Calculated properties

Crystal	Symmetry	System	Method	Remark	Result	experimental value
ScIn2N3	#164	-	SOGGA	doubtful	average high-frequency dielectric constant 9.603; static refractive index n(0) averaged over directions 3.099	-
AuGeBi	#156	-	PBEsol	-	theoretical density 11.38 g/cc; avg. NN distance rNN 2.676 Å; cell parameter a 4.142 Å; unit-cell edge length c 4.701 Å; mean distance d_avg of the 6 nearest atoms from the Bi site 3.048 Å	-
Ba4BiP3O10	#1	-	r2SCAN	-	lowest optical phonon frequency at Γ (imaginary shown as negative) 41.11 1/cm; static refractive index n(0) averaged over directions 1.939	-
ordered Zr0.5Ti0.5C	#164	in the ZrTiN2 lattice	r²SCAN+D3(BJ)	-	calculated bandgap energy 0.0 eV	-
Ni2InF8	#12	-	LDA	not the ground state	DOS near EF (about ±0.4 eV) 0.682 states/eV per atom; near-EF spin polarization -15.24 %; highest spin moment of any atom 1.103 Bohr magnetons	-
Pt6Ge2Si	#189	-	optPBE-vdW	-	ΔEf -0.4 eV per atom	-
chalcopyrite zinc germanium arsenide	-	under 2 GPa pressure	r2SCAN	-	calculated bandgap energy 0.8 eV	ZnGeAs2 (chalcopyrite, I-42d) at ambient pressure: band gap 1.16 eV
Gd3AlC	#221	-	SevenNet-0 (machine-learned potential)	-	lowest optical phonon frequency at Γ (imaginary shown as negative) 58.93 1/cm	-
ordered Ga0.5Al0.5BN2	#160	(0001) plane strained biaxially by -1%	r2SCAN	-	lowest optical phonon frequency at Γ (imaginary shown as negative) 129.9 1/cm; κl,avg (300 K) 34.00 W/(m·K); lattice thermal conductivity κ⊥ (normal to c) at room temperature 40.51 W/(m·K); average lattice thermal conductivity of the isotopically pure crystal at room temperature 35.30 W/(m·K)	-
Hf2TaNbGe2	Immm	-	PBEsol	-	DOS near EF (about ±0.4 eV) 0.482 states/eV per atom; maximum zone-centre phonon frequency ω_max of the modelled cell 283.9 1/cm	-
In2Al2NSb3	#156	-	HSE06	-	DOS near EF (about ±0.2 eV) 0.099 states/eV per atom; G_Hill 19.99 GPa; E_Hill 53.77 GPa; c11 77.43 GPa; c12 52.39 GPa; c13 36.04 GPa	-
Na2ThAs2	#164	(11-20) plane strained biaxially by -1.2%	PET-OMat-S (machine-learned potential)	-	strain energy per atom 2.064 meV per atom; mean in-plane stress (negative in compression) -1.034 GPa	-
TiMo2Cr	#123	-	MACE-MPA-0 (machine-learned potential)	-	mean atomic volume 15 Å³/atom	-
Cu2ZrBi2	#164	-	PBEsol	without LO-TO splitting	highest-frequency Γ mode without LO–TO splitting 207 1/cm	-
Ba2InSbO6	#225	-	HISS+SOC	-	calculated bandgap energy 4.1 eV	-
Pd5Ag3	Cmmm	-	WC	-	DOS near EF (about ±0.2 eV) 0.846 states/eV per atom	-
ordered Mo0.5W1.5Ta	#38	-	PBEsol+DMFT	-	maximum long-time d-shell magnetic moment in the paramagnetic phase 0.054 Bohr magnetons; max. instantaneous d moment 1.719 Bohr magnetons; quasiparticle mass enhancement factor m*/mb 1.018	-
La2O3	R-3c	-	r2SCAN	-	aggregate shear-wave velocity VS 2.608 km s⁻¹; Debye temperature from elastic constants 334.8 K	La2O3 (P-3m1): Debye temperature 433 K
Ca3HgZn2Te6	#156	-	PET-OMat-S+D3(BJ) (machine-learned potential)	-	mean atomic volume 36 Å³/atom	-
AuMg4	I4/mmm	-	PBEsol	-	ΔEf -0.2 eV per atom	-
CoAsO4	#12	under 2 GPa pressure	rVV10	-	mean atomic volume 10 Å³/atom	-
MgSi	#62	-	PBEsol	-	DOS near EF (about ±0.4 eV) 0.300 states/eV per atom	-
GeFBr	Pmn21	-	r²SCAN+rVV10	-	cell parameter a 3.871 Å; lattice constant b 7.889 Å; unit-cell edge length c 4.234 Å; theoretical density 4.406 g/cc; avg. NN distance rNN 2.116 Å; average bond length from Br to its 2 closest atoms 2.658 Å	-
ZnSn5	#65	-	HSE06	without LO-TO splitting	highest-frequency Γ mode without LO–TO splitting 129 1/cm	-
AgZn4	#12	-	HSE06	-	mean atomic volume 15 Å³/atom	-
Mg2PbSiPAs3	P1	-	LAK	-	mean atomic volume 26 Å³/atom	-
BaLi2AlS4	#23	in the BaAg2AlS4 lattice	PBEsol	doubtful	bulk resistivity at room temperature 322 micro-ohm cm	-
LaMn2Ge2	#69	-	r²SCAN+rVV10	-	mean atomic volume 20 Å³/atom	-
ZrRuIrAl	F-43m	-	rev-vdW-DF2	without LO-TO splitting	highest-frequency Γ mode without LO–TO splitting 279 1/cm	-
NaCaBi	F-43m	-	PET-OMat-S (machine-learned potential)	-	isotropic aggregate VP 3.170 km s⁻¹; aggregate shear-wave velocity VS 1.824 km s⁻¹; Debye temperature from elastic constants 183.1 K	-
Cu4Ge2SeSTe4	Cm	-	HSE06	-	ΔEf -0.2 eV per atom	-
VWPd2	#65	-	r2SCAN	-	EPC constant λ 0.561; conduction-electron mean free path at room temperature 4.942 nm	-